First-principles data

crystal, space group, theory, mean Mo Bader volume [Å³], mean In Bader volume [Å³], mean Al Bader volume [Å³], mean C Bader volume [Å³]
Mo4InAlC2, P-6m2, r²SCAN, 15.2, 19.4, 12.4, 9.2